compound  symmetry  system  experiment  method  formation energy per atom [eV atom⁻¹]
sodium silver zirconium fluoride NaAgZr₂F₁₁  P-1, triclinic  -  -  r2SCAN meta-GGA  -3.36
LiMgMn6O8  Fm-3m  -  -  r2SCAN meta-GGA  -2.07
Y3ZrRh4  P4/mmm  -  -  r2SCAN meta-GGA  -0.87
magnesium nickel antimonide MgNiSb  R-3m, rhombohedral  -  -  r2SCAN+rVV10  -0.38
potassium scandium zirconium oxide K₃Sc₃Zr₂O₁₀  Ama2, orthorhombic  -  -  r2SCAN+rVV10  -3.32
intermetallic NdMg₃  R-3m, rhombohedral  -  -  DFT (PBE)  -0.08
BaPbF4  P21/m  no spin  -  PBE0  -3.21
BaCdH4  I41/a  -  -  r2SCAN meta-GGA  -0.31
potassium iodide KI  Fd-3m, cubic  -  KI (Fm-3m): formation enthalpy -78.88 kcal/mol, or -1.71 eV/atom (298 K)  DFT (PBE)  -1.07
CdIrF6  R-3  -  -  r2SCAN meta-GGA  -1.98
Li₃P₂O₂N₃  Cmc2₁, orthorhombic  -  -  r2SCAN meta-GGA  -1.61
BiI3-type AsI₃  -  -  formation enthalpy -57 kJ/mol (298 K)  r2SCAN+D4  -0.20